Simulation summary

## Pd7Hg (Fm-3m)
HSE06 results
remark: without LO-TO splitting
top zone-centre optical mode: 209 cm^-1

## VTe2 (P63mc)
rVV10 results
average DOS within approximately ±0.2 eV of the Fermi level: 0.916 states/eV per atom
DOS spin polarization near E_F: 70.11 %
maximum local spin moment: 1.329 μB

## Al2Si2S5O (Cm)
PBEsol results
bulk modulus B: 80 GPa

## In3NAs2 (I-4m2)
PET-MAD-S 1.6 (machine-learned potential) results
mean atomic volume: 23 A^3/atom

## GaBF4 (I-42m)
PBEsol results
single-crystal elastic constant C13: 15.51 GPa
single-crystal elastic constant C33: 44.61 GPa
single-crystal elastic constant C44: 1.96 GPa
ν_VRH: 0.404

## GeVAsO6 (P312)
PBEsol results
min. optical phonon freq. at Γ (imag. as negative): -158.4 cm^-1

## Mg4AsPN6 (Cm)
r²SCAN+D3(BJ) results
m_e*: 0.35 m₀

## Cs2KMoBrF5 (I4mm), (001)-plane biaxial strain: -3%
r²SCAN+D3(BJ)-ATM results
magnetic moment per atom: 0.3 μ_B/atom

## Tl2SnMg2Te4 (C2/m)
PBEsol results
m_e*: 0.16 m₀

## ordered CsAgSe0.5Te0.5 (P-6m2)
AM05 results
mean atomic volume: 34 A^3/atom

## L12 Pt3Cd, using the Pt3In cell parameters
PBEsol results
calculated bandgap: 0.0 eV

## 3C-SiC, (111)-plane biaxial strain: +0.5%
HSE06 results
calculated lowest direct bandgap: 5.730 eV
expt.: unstrained SiC (3C, F-43m): smallest direct gap = 6.0 eV (298 K)

## Ta3Nb3As3SbP2 (C2)
PET-OMat-S (machine-learned potential) results
bulk modulus B: 166 GPa

## L12 PtPd3
PET-MAD-S 1.6 (machine-learned potential) results
min. optical phonon freq. at Γ (imag. as negative): 134.2 cm^-1

## BaCd3Se4 (P6_3/mmc)
PBEsol results
heat of formation: -0.8 eV atom⁻¹

## ZnNiSb2 (P-3m1)
HISS results
calculated bandgap: 0.0 eV